Q: What does r2SCAN give for Mn2FeRu in P4/mmm?
A: The total magnetic moment per atom is 0.8 μB/atom.

Task: estimate the r2SCAN+DMFT at 600 K with a fixed double counting result for V$_{6}$HfScSr$_{8}$O$_{24}$ in #221 (double counting: fixed, bands: r2scan, kelvin: 600).
Answer: DMFT magnetic-ion character of the band-edge states (lesser of the two edge values, 0 if there is no gap or a broad band defines it) 0.00 %

Q: What does r2SCAN give for manganese orthogermanate in #122?
A: The total magnetic moment per atom is 0.0 μB/atom.

Q: What does r2SCAN give for the lithium iridium oxide Li$_{3}$IrO$_{3}$ in #71?
A: The mean atomic volume is 10 Å3/atom.

Task: estimate the r2SCAN result for the (110) facet of cubic Rb2ScInF6 in Fm-3m (remark: perhaps lowered by a distortion).
Answer: specific surface energy 0.1 J/m²

Task: estimate the r2SCAN+rVV10 result for arsenic telluride in #161.
Answer: total magnetic moment per atom 0.0 μB/atom

Task: estimate the PBEsol result for the (001) surface of BaCuTiTe3 in Cmcm.
Answer: work function φ 3.5 eV

Task: estimate the r2SCAN result for HfTa$_{2}$Sn$_{3}$ intermetallic in #12.
Answer: crystallographic density D$_{x}$ 11.81 g/cm³, E$_{hull}$ (compound itself excluded from the hull) -16 meV/atom, E$_{coh}$ 5.53 eV per atom and N(E$_{F}$) 0.21 per eV per atom

Task: estimate the r2SCAN result for Fe$_{2}$YCAs in #63.
Answer: formation energy from the elements -0.5 eV per atom

Q: What does r2SCAN give for the cesium praseodymium nitride Cs$_{3}$PrN$_{2}$ in #113 (remark: 4f moments left out; the magnetic order is undecided)?
A: The total magnetic moment per atom is 0.1 μB/atom.

Q: What does r2SCAN+rVV10 give for the tin ruthenium selenide Sn$_{2}$RuSe$_{6}$ in #6?
A: The crystallographic density D$_{x}$ is 6.44 g/cm³, the E$_{hull}$ (compound itself excluded from the hull) is 36 meV/atom and the E$_{coh}$ is 3.76 eV per atom.

Q: What does r2SCAN give for the (010) surface of Li2BaSn in Pmmn?
A: The specific surface energy is 0.5 J/m².

Task: estimate the PBEsol+DMFT at 600 K with a fixed double counting result for CaNiPd$_{2}$ intermetallic in #123 (double counting: fixed, bands: pbesol, kelvin: 600).
Answer: DMFT magnetic-ion character of the band-edge states (lesser of the two edge values, 0 if there is no gap or a broad band defines it) 0.00 %

Task: estimate the r2SCAN result for Hf3Fe2Rh3Sn3 in Imm2.
Answer: shear elastic modulus 67 GPa and Young's modulus E 176 GPa

Q: What does r2SCAN give for the (312) facet of Ta$_{6}$IrAu intermetallic in #200?
A: The work function φ is 4.0 eV.

Q: What does r2SCAN give for the (100) surface of Sm6Fe2Ga in Immm?
A: The specific surface energy is 1.0 J/m².

Task: estimate the r2SCAN result for the (11-20) facet of manganese telluride Mn$_{2}$Te$_{3}$ in #163.
Answer: specific surface energy 0.4 J/m²

Q: What does SCAN give for SbN in Pca21?
A: The crystallographic density D$_{x}$ is 5.48 g/cm³.

Q: What does r2SCAN+rVV10 give for ordered Rb$_{0.5}$Na$_{0.5}$S in #189?
A: The formation energy from the elements is -1.0 eV per atom.

Task: estimate the r2SCAN+rVV10 result for Sc$_{3}$Si$_{4}$Bi$_{3}$ in #14.
Answer: mean atomic volume 23 Å3/atom

Q: What does HSE06 give for the lithium iron ruthenium oxide Li$_{2}$Fe$_{2}$Ru$_{2}$O$_{9}$ in #60?
A: The computed energy gap is 2.2 eV.

Q: What does r2SCAN give for the lutetium aluminum oxide LuAl$_{3}$O$_{6}$ in #176?
A: The total magnetic moment per atom is 0.0 μB/atom.

Q: What does r2SCAN+rVV10 give for LaGeNbSe$_{5}$ in #1?
A: The maximum magnetic moment on an individual atom is 0.53 μB, the volume magnetization μ$_{0M}$ is 0.00 T, the absolute DOS spin polarization at E$_{F}$ is 0.00 % and the energy by which FM order is favored over the best competing order is -6 meV per magnetic atom.

Q: What does HSE06+D3 give for the neodymium titanium telluride NdTiTe$_{3}$ in #12?
A: The mean atomic volume is 27 Å3/atom.

Task: estimate the r2SCAN+U result for FeMoO3 in R-3.
Answer: crystallographic density D$_{x}$ 5.98 g/cm³

Task: estimate the r2SCAN result for Sn$_{2}$BaAsN in #2.
Answer: computed energy gap 0.0 eV

Q: What does r2SCAN+rVV10 give for the magnesium scandium selenide Mg$_{2}$Sc$_{2}$Se$_{5}$ in #12?
A: The mean atomic volume is 22 Å3/atom.

Task: estimate the r2SCAN+U result for the ruthenium vanadium oxide RuV$_{2}$O$_{5}$ in #2.
Answer: computed energy gap 0.0 eV

Task: estimate the r2SCAN+rVV10 result for the manganese titanium telluride MnTiTe$_{2}$ in #12.
Answer: mean atomic volume 24 Å3/atom

Task: estimate the HSE06 result for BaAgO2 in P4/mmm.
Answer: crystallographic density D$_{x}$ 6.88 g/cm³ and E$_{hull}$ (compound itself excluded from the hull) 75 meV/atom

Q: What does r2SCAN give for La2BiS in P63/mmc?
A: The bulk elastic modulus is 63 GPa.

Q: What does r2SCAN+rVV10 give for the mercury phosphide HgP$_{2}$ in #194?
A: The first-step O$_{2}$ uptake by mass is 30.5 %.